DFT results

We ran r2SCAN+rVV10 on I41/amd HfSiO4(100) on F-43m ZnTe(110) and found that its W_sep is 0.740 J/m^2, its minimum atom–atom distance between film and substrate is 2.04 angstrom and its dipole-induced potential shift at the interface is -0.139 eV.
When P63mc InN(11-20) on P42/mnm MnO2(110) is calculated with r2SCAN+rVV10, the W_sep is 1.82 J/m^2, the minimum atom–atom distance between film and substrate is 2.12 angstrom and the dipole-induced potential shift at the interface is -2.11 eV.
When Mo5Ge3(101) grown on Tm(0001) is calculated with r2SCAN+rVV10, the W_sep is 3.46 J/m^2, the minimum atom–atom distance between film and substrate is 2.74 angstrom and the contact potential across the interface is 1.05 eV.
We ran r2SCAN+rVV10 on ZnTe(111)A grown on SrZn2As2(0001), coincidence cell 2 and found that its W_sep is 0.771 J/m^2, its minimum atom–atom distance between film and substrate is 2.62 angstrom and its dipole-induced potential shift at the interface is -0.210 eV.
We ran r2SCAN+rVV10 on K2SiF6(111) grown on Ba5Nb4O15(0001) and found that its W_sep is 0.822 J/m^2, its minimum atom–atom distance between film and substrate is 2.78 angstrom and its dipole-induced potential shift at the interface is 0.840 eV.
When InVO4(011) grown on ZnO(11-20) is calculated with r2SCAN+rVV10, the W_sep is 1.05 J/m^2, the minimum atom–atom distance between film and substrate is 1.99 angstrom and the dipole-induced potential shift at the interface is 1.03 eV.
When ZrH2(101) grown on ZrSiS(001), coincidence cell 2 is calculated with r2SCAN+rVV10, the W_sep is 1.18 J/m^2, the minimum atom–atom distance between film and substrate is 2.42 angstrom and the contact potential across the interface is -1.19 eV.
When Cu2ZnSiS4(010) grown on Ca4P2O(110) is calculated with r2SCAN+rVV10, the W_sep is 0.758 J/m^2, the minimum atom–atom distance between film and substrate is 2.16 angstrom and the dipole-induced potential shift at the interface is 1.53 eV.
When KO(010) grown on monoclinic ZrO2(11-1) is calculated with r2SCAN+rVV10, the W_sep is 0.727 J/m^2, the minimum atom–atom distance between film and substrate is 2.02 angstrom and the dipole-induced potential shift at the interface is -2.42 eV.
We ran r2SCAN+rVV10 on Fm-3m GeTe(100) on Fm-3m SrS(100) and found that its W_sep is 0.591 J/m^2, its minimum atom–atom distance between film and substrate is 3.09 angstrom and its dipole-induced potential shift at the interface is 1.14 eV.
When AgBr(111) grown on InP(111)A, coincidence cell 4 is calculated with r2SCAN+rVV10, the W_sep is 1.04 J/m^2, the minimum atom–atom distance between film and substrate is 2.37 angstrom and the dipole-induced potential shift at the interface is 1.10 eV.
When Nd(0001) grown on BaSnF6(11-20) is calculated with r2SCAN+rVV10 (remark: this method failed a lab check: work of separation), the W_sep is 3.44 J/m^2.